Calculated properties

At the PBEsol+D3(BJ)-ATM level, AlCu in P-6m2 shows a calculated E_gap of 0.0 eV. Experiment gives AlCu (body-centered orthorhombic) a band gap of 0 eV (metallic, no gap).

At the PBE level, ordered Mg0.5Zn0.5O in Ima2 shows a cell volume per atom of 12 Å^3/atom.